Computed values

According to r²SCAN+U, IrVO3 in R3c has a formation energy of -1.60 eV per atom.
According to r²SCAN+rVV10, Fr2CsSb in Fm-3m has a formation energy of -0.51 eV per atom.
At the r2SCAN level, Nb3N4 in P-3 shows a formation energy of -1.17 eV per atom.
At the r²SCAN+rVV10 level, BiScSe3 in Fddd shows a formation energy of -1.18 eV per atom.
According to r2SCAN, NaBa3Sr6Gd3PtTe12 in P1 has a formation energy of -1.80 eV per atom.
According to r2SCAN, Ag3InGeO5 in Cm has a formation energy of -1.04 eV per atom.
According to r²SCAN+rVV10, NiFeAl2S5 in P2/m has a formation energy of -0.91 eV per atom.
According to r²SCAN+rVV10, GeSe3 in P21/c has a formation energy of -0.17 eV per atom.
At the r²SCAN+rVV10 level, Zn in P6/mmm shows a formation energy of 0.14 eV per atom.
According to r²SCAN+U, CuFeO2 in I-42d has a formation energy of -1.18 eV per atom. As measured, CuFeO2 (R-3m) has a formation enthalpy of -1.328 eV/atom (298 K).
According to r2SCAN, IrCu2Ag in Fm-3m has a formation energy of 0.28 eV per atom.
According to r²SCAN+rVV10, Cr2SnTe5 in P2_1/m has a formation energy of -0.31 eV per atom.
According to r2SCAN, Y2PtGe in Pmn2_1 has a formation energy of -1.19 eV per atom.
At the r2SCAN level, Ni3S4 in Fd-3m shows a formation energy of -0.48 eV per atom. In experiments on Ni3S4 (Fd-3m), the formation enthalpy is -301.2 kJ/mol (298 K).
At the r²SCAN+rVV10 level, LiInGeAs in R-3m shows a formation energy of -0.40 eV per atom.
At the r2SCAN level, Ba2La2NiAs4 in P2_1/c shows a formation energy of -1.33 eV per atom.
At the r2SCAN level, SnGe5Si in R-3m shows a formation energy of 0.13 eV per atom.
At the r²SCAN+rVV10 level, Bi2PtO6 in P321 shows a formation energy of -1.03 eV per atom.
At the r2SCAN level, MgZnBeO3 in Cc shows a formation energy of -2.47 eV per atom.
At the r2SCAN level, ScW2Ge in P-1 shows a formation energy of -0.38 eV per atom.
At the r²SCAN+rVV10 level, Co2B2O3Se3 in P3 shows a formation energy of -1.39 eV per atom.
According to r2SCAN, Be2SiO4 in Pmn2_1 has a formation energy of -2.93 eV per atom. Experimentally, Be2SiO4 (phenacite, R-3) has a formation enthalpy of -2149.3 kJ/mol (298 K).
At the r2SCAN level, Ca2La2O5 in P2_1/c shows a formation energy of -3.42 eV per atom.
According to r²SCAN+U, CuNi2CrO6 in I41/amd has a formation energy of -1.24 eV per atom.
At the r2SCAN level, CoS2 in Pa-3 shows a formation energy of -0.46 eV per atom. As measured, CoS2 (Pa-3) has a formation enthalpy of -140.2 kJ/mol (298 K).
At the r²SCAN+rVV10 level, GeIr2O7 in P2/m shows a formation energy of -1.01 eV per atom.
At the r2SCAN level, ScWCu2C in R-3m shows a formation energy of -0.10 eV per atom.
At the r²SCAN+U+rVV10 level, Co2ClF3 in R-3m shows a formation energy of -1.92 eV per atom.
At the r²SCAN+rVV10 level, BPTeSe3 in P1 shows a formation energy of -0.08 eV per atom.
At the r²SCAN+rVV10 level, CaHg3As6O18Br2 in P-1 shows a formation energy of -1.35 eV per atom.
At the r²SCAN+rVV10 level, ZnNi3S4 in R3m shows a formation energy of -0.46 eV per atom.
According to r2SCAN, LaCr3 in P4/nmm has a formation energy of 0.33 eV per atom.